| Compound | Symmetry | Method | Remark | Maximum zone-center phonon frequency (no LO-TO splitting) [cm-1] |
|---|---|---|---|---|
| monoclinic As3 Ir1 Si1 | P21, no. 4 | r²SCAN | without LO-TO splitting | 424 |